Simulation summary

## Co28Ni (I-43m, no. 217)
r2SCAN with spin–orbit coupling results
nickel orbital moment m_orb for S ∥ a: 0.029 Bohr magnetons